First-principles data

| Formula | Symmetry | Theory | Result |
|---|---|---|---|
| Pd4CuZn3 | I4/mmm | DFT-r2SCAN | electrons per atom (filled shells, Pd 4d) 9.6; band centre from the Fermi level (filled shells, Pd 4d) -3.32 eV; electrons per atom (filled shells, Cu 3d) 9.8; band centre from the Fermi level (filled shells, Cu 3d) -2.46 eV; electrons per atom (filled shells, Zn 3d) 10; band centre from the Fermi level (filled shells, Zn 3d) -7.49 eV |
| Sc2Pd2Ga3 | C2/m | DFT-r2SCAN | electrons per atom (filled shells, Ga 4p) 2.4; band centre from the Fermi level (filled shells, Ga 4p) -3.25 eV |
| CaPtRhO6 | P-31c | DFT-r2SCAN | electrons per atom (filled shells, Pt 5d) 7.3; band centre from the Fermi level (filled shells, Pt 5d) -4.58 eV; electrons per atom (filled shells, Rh 4d) 6.7; band centre from the Fermi level (filled shells, Rh 4d) -4.32 eV; electrons per atom (filled shells, O 2p) 4.8; band centre from the Fermi level (filled shells, O 2p) -3.52 eV |
| ordered Ba3SiI1.5Br0.5 | C2/m | r2SCAN+rVV10 | electrons per atom (filled shells, Ba 5p) 6.0; band centre from the Fermi level (filled shells, Ba 5p) -14.10 eV; electrons per atom (filled shells, Si 3p) 4.4; band centre from the Fermi level (filled shells, Si 3p) -0.49 eV; electrons per atom (filled shells, I 5p) 5.7; band centre from the Fermi level (filled shells, I 5p) -4.74 eV |
| Rb2VF5 | P4/mmm | r2SCAN+U | electrons per atom (filled shells, Rb 4p) 6.0; band centre from the valence band top (filled shells, Rb 4p) -10.09 eV; electrons per atom (filled shells, V 3d) 3.0; band centre from the valence band top (filled shells, V 3d) -2.30 eV; electrons per atom (filled shells, F 2p) 5.7; band centre from the valence band top (filled shells, F 2p) -4.48 eV |
| GaAsO3 | Pcca | DFT-r2SCAN | electrons per atom (filled shells, As 4p) 1.6; band centre from the valence band top (filled shells, As 4p) -4.73 eV; electrons per atom (filled shells, O 2p) 4.9; band centre from the valence band top (filled shells, O 2p) -3.62 eV |
| RbKPdH2 | I4mm | DFT-r2SCAN | electrons per atom (filled shells, Rb 4p) 6.0; band centre from the valence band top (filled shells, Rb 4p) -11.74 eV; electrons per atom (filled shells, K 3p) 6.0; band centre from the valence band top (filled shells, K 3p) -14.66 eV; electrons per atom (filled shells, Pd 4d) 9.6; band centre from the valence band top (filled shells, Pd 4d) -1.24 eV |
| Rb2ZrTe3 | C2/c | r2SCAN+rVV10 | electrons per atom (filled shells, Rb 4p) 6.0; band centre from the valence band top (filled shells, Rb 4p) -11.25 eV; electrons per atom (filled shells, Zr 4d) 2.8; electrons per atom (filled shells, Te 5s) 1.8; band centre from the valence band top (filled shells, Te 5s) -10.08 eV; electrons per atom (filled shells, Te 5p) 4.8 |